## Ga4InRhY [P4/mmm, #123]
r²SCAN results
avg. Bader charge (Y): 1.51 e
avg. Bader charge (Rh): -1.03 e
avg. Bader charge (In): -0.39 e
avg. Bader charge (Ga): -0.02 e